{"formula": "aluminium nitride", "case": "H–Mg complex (H_i–Mg_Al), charge +1, spin 1/2, about Cs symmetry, nucleus: Al with 4 N at 1.89 Å, 2.9 Å from the atom with the most spin", "xc": "DD-PBE0 on HSE06 geometries", "remark": "rough, as it's sensitive to the k-mesh; the isotropic part lacks core polarization", "isotropic ²⁷Al hyperfine coupling a [MHz]": 7.98, "axial ²⁷Al hyperfine coupling b (A∥ = a + 2b) [MHz]": 0.45}